DFT results

Ni2Th (#227), at the lattice parameters of ThIr2
functional: GGA-PBEsol
magnetic moment: 0.00 μB/atom